Computed values

| formula | space group | case | functional | energy per atom referenced to the P21/m atomic arrangement [meV atom⁻¹] |
|---|---|---|---|---|
| TeAsI | Cm | Pm order with 50% unlike pairs | r²SCAN+D3(BJ) | 2.077 |
| ordered MoS0.5Se1.5 | Pmn21, No. 31 | - | PET-OMAD-S+D3(BJ) (machine-learned potential) | -0.652 |